First-principles data

Compound  Symmetry  Method  Density [g/cm^3]  Decomposition energy ΔE_d (compound minus competing phases) [meV per atom]  Crystal binding energy relative to isolated atoms [eV atom⁻¹]
In4SnSe8  I-4  r2SCAN+rVV10  5.27  31  3.33